- HfO$_{2}$/SiO$_{2}$ on a (110)-oriented silicon substrate, Hf atom (bonded to 6 O at 1.94 to 2.44 Å; 2.0 Å from the defect's centre; 3.4 Å into the amorphous HfO2 from the SiO2/HfO2 interface nearest the channel's upper face) at an O vacancy (charge +2; 3.5 Å into the amorphous HfO2 from the SiO2/HfO2 interface nearest the channel's upper face) in a stack: PBEsol ΔSCF on HSE06 geometries (remark: atoms' shifts narrowly missed their lab check; one small model of the interface; includes a wider rearrangement of the stack; atoms move off their sites; the defect has rebonded away from its first site; a final state kept from drawing electrons into an empty level; the frozen core made Hf's shifts 21% too large in test molecules) Hf 4f core-level shift with respect to the mean binding energy in the interior of a-HfO$_{2}$ without the defect 0.36 eV, initial-state component of the Hf 4f binding-energy shift, referenced to the average peak position inside the pristine a-HfO$_{2}$ 0.37 eV, Hf 4f CLS, screening part (ref. mean line inside defect-free a-HfO$_{2}$) -0.01 eV